First-principles data

| Crystal | Space group | System | Method | Remark | Result |
|---|---|---|---|---|---|
| CdPt5As | P4/mmm | r2SCAN structure | r²SCAN + Boltzmann transport with a constant mean free path | this method missed its lab check | ordinary Hall coefficient for B ∥ a and ω_cτ ≪ 1 at 295 K (R_H < 0 for electrons) 6.44 ×10⁻¹⁰ m³/C; ordinary Hall coefficient R_0 in the low-field limit (T = 295 K, H ∥ c, negative for electrons) 3.30 ×10⁻¹⁰ m³/C; directionally averaged low-field Hall coefficient R_0 at T = 295 K 5.39 ×10⁻¹⁰ m³/C |
| gaseous WO2 | - | name: tungsten dioxide | binary-encounter-Bethe (BEB) theory on Hartree-Fock orbitals with an ωB97M-V threshold | not checked against measurements; Hartree-Fock's electronic state may differ from DFT's; spin-contaminated | Maxwellian-averaged ionization rate coefficient at an electron temperature of 2 eV 2.7e-16 m³/s; Maxwellian-averaged ionization rate coefficient at an electron temperature of 3 eV 1.8e-15 m³/s; Maxwellian-averaged ionization rate coefficient at an electron temperature of 5 eV 1e-14 m³/s; Maxwellian-averaged ionization rate coefficient at an electron temperature of 10 eV 5e-14 m³/s |
| NH3 adsorption complex on clean Ir(111) | - | coverage 0.98 per nm², intact | r²SCAN+rVV10 | - | net QTAIM charge of the adsorbate 0.22 e; adsorbate-induced work-function shift, Δφ -1.04 eV |
| wurtzite ZnO | P63mc | Ag on Zn's site, charge 0, spin 1/2, about C3v symmetry, nucleus: Ag with 4 O at 2.08 to 2.21 Å, part of the defect and with the most spin | PBEsol on HSE06 geometries | transition-metal guests' couplings missed their lab check; the orbital term is left out, and may be large | isotropic hyperfine coupling constant of ¹⁰⁷Ag 42.1 MHz; b(¹⁰⁷Ag) (A∥ = a + 2b) -22.1 MHz |
| gas-phase ion-pair formation e⁻ + HiPr-fmd → iPr-fmd⁺ (rearranged) + H⁻ + e⁻ | - | parent molecule: N,N'-diisopropylformamidine | ωB97M-V//ωB97X-D3(BJ) | not checked against measurements | thermochemical threshold E_th(0 K) 8.93 eV |
| Mo(110) (clean surface) | - | reaction [CHO2]* + Mo(CO)6 → [CHO2]Mo(CO)5* + CO at a full inhibitor layer of HCOOH (bound by HCOOH → CHO2* + ½ H2; 7.2 per nm²), less one molecule per cell,, 1.54 nm² cell | r²SCAN+rVV10 | not checked against measurements | energy of the transition state with respect to the separated reactants 0.70 eV; energy barrier with respect to the adsorbed state 1.62 eV; reaction energy before product desorption, relative to the separated reactants -0.75 eV; ΔE_r for non-interacting reactants going to non-interacting products 0.86 eV |
| gas-phase dissociative ionization e⁻ + BH2Me → BH2⁺ + CH3 + 2 e⁻ | - | - | CCSD(T)//ωB97X-D3(BJ) | not checked against measurements | thermochemical threshold E_th(0 K) 12.67 eV |
| bare Ru(0001) | - | tricarbonyl(trimethylenemethane)ruthenium adsorbed on a full inhibitor layer of 2,2,6,6-tetramethyl-3,5-heptanedione (enol) (bound by Hthd → C11H19O2* + ½ H2; 1.9 per nm²), 1.57 nm² cell | rev-vdW-DF2//r²SCAN+rVV10 | not checked against measurements; the adsorbed precursor has a lower state, perhaps behind a barrier | adsorption energy for molecular (undissociated) adsorption, negative if favorable -0.46 eV |
| Ni(CH3N(CH3)CHCH(CH3)O)/NiSi(111) (Ni/Si-terminated) | - | - | rev-vdW-DF2 | - | Ni–N bond distance in the adsorbate 2.01 Å; longest carbon-nitrogen bond length in the adsorbate 1.47 Å |
| gaseous CoCl2(NH2)⁻ | - | anion of: amidodichlorocobalt | ωB97M-V//ωB97X-D3(BJ) | - | spin multiplicity of the ground state 4 |
| GaN(0001), with OH on three in four of the top Ga atoms and H2O on the rest | - | reaction O-H* + SiMe3(NMe2) → O-SiMe3* + HNMe2 (SiMe3(NMe2) = (dimethylamino)trimethylsilane), 1.05 nm² cell, gas at 10 Pa | transition-state theory on r²SCAN+rVV10 | this method missed its lab check on sticking probabilities; the polar slab has an unscreened field; the saddle may be that of another motion; the slab has a lower form; with estimated vibrations | log10(A / s⁻¹) for the reaction from the adsorbed state at 250 °C 8.8; log10 k_fwd (k_fwd in s⁻¹, adsorbed reactant) at 250 °C -4.3 |
| gas-phase reaction Al(N(CH3)2)2(iPr-amd) → Al(CH3CH(CH2)NC(CH3)NCH(CH3)CH3)(N(CH3)2) + HN(CH3)2 | - | iPr-amd: N,N'-diisopropylacetamidinate | r²SCAN-D4//PBE0-D3(BJ) | not checked against measurements | heat of reaction, ΔH, at 298 K 212.8 kJ/mol |